Al2GaB3N3P3 (space group P-62m), Pb substituting for Al, 1 in 6 | PBE+D3(BJ) | theoretical energy separation between the highest filled and lowest empty states: 0.000 eV
SnPtS$_3$Se (space group No. 156), selenium-site arsenic, ε$_{biaxial}$ = -0.8%, strain plane (0001) in the ordered-cell basis, doping level 1/4 | DFT (LDA) (remark: doubtful: the moment doesn't fit the electron count, so bands are partly filled on this k-mesh) | theoretical energy separation between the highest filled and lowest empty states: 0.000 eV
Y$_2$Sc$_2$InN$_5$ (space group No. 139), nitrogen-site carbon (next to 5 Sc and 1 Y), doped with 10% carbon | WC | theoretical energy separation between the highest filled and lowest empty states: 0.000 eV
InGaSeTe (space group No. 187), neutral selenium-site vacancy, 32-atom host supercell | DFT (LDA) | theoretical energy separation between the highest filled and lowest empty states: 0.130 eV
ordered Ta$_{1.5}$Nb$_{0.5}$O$_5$ (space group No. 8), oxygen-site nitrogen (site 4 of 8), doped with 5% nitrogen | HSE06@PBE | theoretical energy separation between the highest filled and lowest empty states: 2.175 eV | total spin moment m$_s$ of the cell: 1 μ_B | largest on-site spin moment: 0.246 μ_B
In$_3$Ga$_2$P$_2$As$_3$ (space group No. 160) | SCAN | theoretical energy separation between the highest filled and lowest empty states: 0.165 eV
BiSb$_3$SeTe$_5$ (space group No. 8) | DFT (LDA) | theoretical energy separation between the highest filled and lowest empty states: 0.077 eV
ordered W$_{0.75}$Mo$_{0.25}$S$_2$ (space group No. 25), neutral sulfur on the tungsten site (site 2 of 3), 24-atom host supercell | PBE0 | theoretical energy separation between the highest filled and lowest empty states: 1.094 eV
ordered W$_{0.5}$Mo$_{0.5}$Si$_2$ (space group No. 3), molybdenum-site niobium (site 1 of 2), 1 out of 6 | DFT-PBEsol | theoretical energy separation between the highest filled and lowest empty states: 0.000 eV
TaNbO$_5$ (space group No. 26), oxygen-site nitrogen (next to 1 Nb and 2 Ta), 1 out of 20 | HSE06@PBE | theoretical energy separation between the highest filled and lowest empty states: 2.162 eV | total spin moment m$_s$ of the cell: 1 μ_B | largest on-site spin moment: 0.247 μ_B
In$_7$As$_4$Sb$_3$ (space group No. 1), indium-site cadmium (site 2 of 4), 1 out of 14 | AM05 | theoretical energy separation between the highest filled and lowest empty states: 0.000 eV
half-Heusler yttrium platinum bismuth, platinum-site copper, doped with 12.5% copper | LDA (VWN) | theoretical energy separation between the highest filled and lowest empty states: 0.000 eV
BiSbSTe$_2$ (space group No. 1), neutral bismuth-site vacancy (next to 3 S and 3 Te), 30-atom host supercell | PBE+D3(BJ) | theoretical energy separation between the highest filled and lowest empty states: 0.000 eV
Cd2Zn2S3Te (space group P3m1) | PBEsol+D3(BJ) | theoretical energy separation between the highest filled and lowest empty states: 0.000 eV
TlAlPAs (space group Pmm2) | DFT-PBEsol | theoretical energy separation between the highest filled and lowest empty states: 0.098 eV
InGa$_2$As$_3$ (space group No. 156), neutral indium on the gallium site (site 2 of 2), 24-atom host supercell | AM05 | theoretical energy separation between the highest filled and lowest empty states: 0.000 eV